DFT results

IrPTe (space group P2_1/c, no. 14) was studied in TPSS, where its hole mass (harmonic mean over directions) equals 0.347 m_e.
Within vdW-DF3-opt1, Rb2PdF3Br (space group Amm2) (remark: doubtful) is found to have a hole mass (harmonic mean over directions) of 2.352 m_e.
Within r2SCAN meta-GGA, ordered Li3PTe3.5Se0.5 (space group Pm, no. 6) is found to have a hole mass (harmonic mean over directions) of 0.892 m_e, a shear modulus (Hill average) of 7.95 GPa, a Young's modulus (Hill average) of 21.24 GPa, a highest zone-centre vibration of the computed cell of 392.3 cm⁻¹, a Poisson's ratio (Hill average) of 0.336 and a longitudinal speed of sound in a polycrystal of 2.899 km/s.
Within DFT (PBEsol), NaBH3 (space group P-1, no. 2) is found to have a hole mass (harmonic mean over directions) of 1.382 m_e, a shear modulus (Hill average) of 9.89 GPa, a Young's modulus (Hill average) of 26.03 GPa, a Poisson's ratio (Hill average) of 0.316 and a longitudinal speed of sound in a polycrystal of 5.293 km/s.
Within rVV10, MgPSe3 (space group R-3, no. 148) (remark: doubtful: differences from other cells or methods may come from unequal k-meshes, smearings or other settings) is found to have a hole mass (harmonic mean over directions) of 0.913 m_e.
Hf2SnS4Se2 (space group Cm) was studied in mTASK, where its hole mass (harmonic mean over directions) equals 0.581 m_e.
Within DFT (PBEsol), Bi2SeO6 (space group Ccce, no. 68) (remark: doubtful) is found to have a hole mass (harmonic mean over directions) of 1.569 m_e.
Within r²SCAN+D3(BJ), Ca2SCl2 (space group R-3m, no. 166) (remark: doubtful) is found to have a hole mass (harmonic mean over directions) of 1.019 m_e.